First-principles data

DFT (r2SCAN) gives crystalline InAs (F-43m) containing 6.25 Ge_In impurities per hundred In sites (1.1×10²¹ cm⁻³) (ordered neutral dopants, r2SCAN+rVV10 lattice parameters of the pristine host, spin-orbit coupling neglected) (remark: not checked against measurements; the doped cell's gap is inverted) a shift on doping of the lowest level into which the conduction band edge splits of -0.268 eV, a spectral weight of the lowest level into which the conduction band edge splits of 91 %, a shift on doping of the second-lowest level into which the conduction band edge splits of 1.507 eV and a spectral weight of the second-lowest level into which the conduction band edge splits of 7 %.
HSE06 on r²SCAN geometries predicts that GaAs (F-43m) with Ge on 3.12% of the Ga sites (6.9×10²⁰ cm⁻³) (periodic array of neutral dopants, at the undoped r2SCAN lattice, no spin-orbit coupling) (remark: not checked against measurements) has a shift on doping of the lowest level into which the conduction band edge splits of -0.266 eV, a spectral weight of the lowest level into which the conduction band edge splits of 60 %, a shift on doping of the second-lowest level into which the conduction band edge splits of 0.135 eV and a spectral weight of the second-lowest level into which the conduction band edge splits of 38 %.
DFT (r2SCAN) predicts that Ta-substituted ZnO (P63mc, Zn-site dopant fraction 2.78%, dopant concentration 1.2×10²¹ cm⁻³) (periodic dopant array, charge state q = 0, cell fixed to the undoped r2SCAN lattice, local symmetry 3m, no SOC) (remark: not checked against measurements; its carriers are neither clearly free nor bound; the conduction band edge is ill-defined) has a shift on doping of the lowest level into which the conduction band edge splits of -0.508 eV, a spectral weight of the lowest level into which the conduction band edge splits of 56 %, a shift on doping of the second-lowest level into which the conduction band edge splits of 0.910 eV and a spectral weight of the second-lowest level into which the conduction band edge splits of 37 %.
DFT (r2SCAN) gives R3m InGaZnO4 with 25% of the Ga atoms replaced by B (3.1×10²¹ cm⁻³) (crystal with Ga and Zn in separate layers, periodic array of neutral dopants, at the undoped r2SCAN lattice, site symmetry 3m, no spin-orbit coupling) (remark: not checked against measurements) a shift on doping of the lowest level into which the conduction band edge splits of -0.069 eV, a spectral weight of the lowest level into which the conduction band edge splits of 81 %, a shift on doping of the second-lowest level into which the conduction band edge splits of 2.467 eV and a spectral weight of the second-lowest level into which the conduction band edge splits of 7 %.
HSE06 on r²SCAN geometries gives GaAs (F-43m) with C on 3.12% of the As sites (6.9×10²⁰ cm⁻³) (periodic array of neutral dopants, at the undoped r2SCAN lattice, no spin-orbit coupling) (remark: not checked against measurements) a shift on doping of the lowest level into which the conduction band edge splits of -0.131 eV, a spectral weight of the lowest level into which the conduction band edge splits of 87 %, a shift on doping of the second-lowest level into which the conduction band edge splits of 0.370 eV and a spectral weight of the second-lowest level into which the conduction band edge splits of 10 %.
DFT (r2SCAN) predicts that 4H-SiC:Bi (P63mc, [Bi] = 1.0×10²¹ cm⁻³, 2.08% of Si sites) (charge-neutral periodic doping, quasicubic site bonded to 4 carbon atoms, cell fixed to the undoped r2SCAN lattice, dopant site symmetry 3m, no spin-orbit interaction) (remark: not checked against measurements; another form is close in energy, and other methods may prefer it; its carriers are neither clearly free nor bound) has a shift on doping of the lowest level into which the conduction band edge splits (majority spin) of -0.546 eV, a spectral weight of the lowest level into which the conduction band edge splits (majority spin) of 11 %, a shift on doping of the second-lowest level into which the conduction band edge splits (majority spin) of -0.063 eV, a spectral weight of the second-lowest level into which the conduction band edge splits (majority spin) of 65 %, a shift on doping of the third-lowest level into which the conduction band edge splits (majority spin) of 0.050 eV and a spectral weight of the third-lowest level into which the conduction band edge splits (majority spin) of 18 %.
TASK on r²SCAN geometries predicts that SiGe (F-43m) with N on 1.56% of the Si sites (3.7×10²⁰ cm⁻³) (ordered alloy, periodic array of neutral dopants, at the undoped r2SCAN lattice, no spin-orbit coupling) (remark: not checked against measurements) has a shift on doping of the lowest level into which the conduction band edge splits of 0.014 eV, a spectral weight of the lowest level into which the conduction band edge splits of 79 %, a shift on doping of the second-lowest level into which the conduction band edge splits of 0.122 eV and a spectral weight of the second-lowest level into which the conduction band edge splits of 14 %.
LAK on r²SCAN geometries gives Ge (Fd-3m) with As on 0.463% of the Ge sites (2.0×10²⁰ cm⁻³) (periodic array of neutral dopants, at the undoped r2SCAN lattice, no spin-orbit coupling, conduction band edge taken at L) (remark: not checked against measurements) a shift on doping of the lowest level into which the conduction band edge splits of -0.112 eV, a spectral weight of the lowest level into which the conduction band edge splits of 23 %, a shift on doping of the second-lowest level into which the conduction band edge splits of -0.017 eV and a spectral weight of the second-lowest level into which the conduction band edge splits of 75 %.
TASK on r²SCAN geometries predicts that Ge:As (Fd-3m, [As] = 8.1×10²⁰ cm⁻³, 1.85% of Ge sites) (non-SOC calculation, ordered array of neutral impurities, host at its undoped r2SCAN lattice constants, conduction band edge defined at L) (remark: not checked against measurements) has a shift on doping of the lowest level into which the conduction band edge splits of -0.139 eV, a spectral weight of the lowest level into which the conduction band edge splits of 91 %, a shift on doping of the second-lowest level into which the conduction band edge splits of 0.460 eV and a spectral weight of the second-lowest level into which the conduction band edge splits of 8 %.
DFT (r2SCAN) gives heavily tin-doped 4H-SiC (P6_3mc) with 0.781% carbon-site substitution (3.8×10²⁰ cm⁻³) (charge-neutral periodic doping, hexagonal site bonded to 4 silicon atoms, cell fixed to the undoped r2SCAN lattice, dopant site symmetry 3m, no spin-orbit interaction) (remark: not checked against measurements; another form is close in energy, and other methods may prefer it) a shift on doping of the lowest level into which the conduction band edge splits of -0.101 eV, a spectral weight of the lowest level into which the conduction band edge splits of 30 %, a shift on doping of the second-lowest level into which the conduction band edge splits of 0.014 eV and a spectral weight of the second-lowest level into which the conduction band edge splits of 66 %.
LAK on r²SCAN geometries gives R3m InGaZnO4 with 25% of the In atoms replaced by Nb (3.1×10²¹ cm⁻³) (crystal with Ga and Zn in separate layers, periodic array of neutral dopants, at the undoped r2SCAN lattice, site symmetry 3m, no spin-orbit coupling) (remark: not checked against measurements; another form is close in energy, and other methods may prefer it; its carriers are neither clearly free nor bound; the conduction band edge is ill-defined) a shift on doping of the lowest level into which the conduction band edge splits (majority spin) of 0.133 eV, a spectral weight of the lowest level into which the conduction band edge splits (majority spin) of 82 %, a shift on doping of the second-lowest level into which the conduction band edge splits (majority spin) of 0.670 eV and a spectral weight of the second-lowest level into which the conduction band edge splits (majority spin) of 12 %.
DFT (r2SCAN) gives 4H-SiC:As (P63mc, [As] = 1.3×10²¹ cm⁻³, 2.78% of C sites) (charge-neutral periodic doping, hexagonal site bonded to 4 silicon atoms, cell fixed to the undoped r2SCAN lattice, dopant site symmetry 3m, no spin-orbit interaction) (remark: not checked against measurements; another form is close in energy, and other methods may prefer it) a shift on doping of the lowest level into which the conduction band edge splits of -0.154 eV, a spectral weight of the lowest level into which the conduction band edge splits of 87 %, a shift on doping of the second-lowest level into which the conduction band edge splits of 0.030 eV and a spectral weight of the second-lowest level into which the conduction band edge splits of 10 %.
TASK on r²SCAN geometries gives Ge:Tl (Fd-3m, [Tl] = 6.8×10²⁰ cm⁻³, 1.56% of Ge sites) (non-SOC calculation, ordered array of neutral impurities, host at its undoped r2SCAN lattice constants, conduction band edge defined at L) (remark: not checked against measurements) a shift on doping of the lowest level into which the conduction band edge splits of 0.030 eV, a spectral weight of the lowest level into which the conduction band edge splits of 73 %, a shift on doping of the second-lowest level into which the conduction band edge splits of 0.192 eV and a spectral weight of the second-lowest level into which the conduction band edge splits of 18 %.
DFT (r2SCAN) gives β-Ga2O3 (C2/m) with Ti on 8.33% of the Ga sites (3.2×10²¹ cm⁻³) (periodic array of neutral dopants, site beside 6 O, at the undoped r2SCAN lattice, no spin-orbit coupling) (remark: not checked against measurements; dopant states pin the Fermi level, so the carrier count is an estimate) a shift on doping of the lowest level into which the conduction band edge splits (majority spin) of 0.181 eV, a spectral weight of the lowest level into which the conduction band edge splits (majority spin) of 66 %, a shift on doping of the second-lowest level into which the conduction band edge splits (majority spin) of 0.373 eV and a spectral weight of the second-lowest level into which the conduction band edge splits (majority spin) of 28 %.
LAK on r²SCAN geometries predicts that GaAs:S (F-43m, N_S = 3.4×10²⁰ cm⁻³, 1.56% of As sites) (non-SOC calculation, ordered array of neutral impurities, host at its undoped r2SCAN lattice constants) (remark: not checked against measurements) has a shift on doping of the lowest level into which the conduction band edge splits of -0.135 eV, a spectral weight of the lowest level into which the conduction band edge splits of 76 %, a shift on doping of the second-lowest level into which the conduction band edge splits of 0.148 eV and a spectral weight of the second-lowest level into which the conduction band edge splits of 21 %.
HSE06 on r²SCAN geometries gives 4H-SiC:Sn (P63mc, [Sn] = 3.0×10²¹ cm⁻³, 6.25% of C sites) (charge-neutral periodic doping, hexagonal site bonded to 4 silicon atoms, cell fixed to the undoped r2SCAN lattice, dopant site symmetry 3m, no spin-orbit interaction) (remark: not checked against measurements; another form is close in energy, and other methods may prefer it; the doped cell is a semimetal; the conduction band edge is ill-defined) a shift on doping of the lowest level into which the conduction band edge splits of -3.240 eV, a spectral weight of the lowest level into which the conduction band edge splits of 9 %, a shift on doping of the second-lowest level into which the conduction band edge splits of -0.169 eV, a spectral weight of the second-lowest level into which the conduction band edge splits of 42 %, a shift on doping of the third-lowest level into which the conduction band edge splits of 0.465 eV and a spectral weight of the third-lowest level into which the conduction band edge splits of 32 %.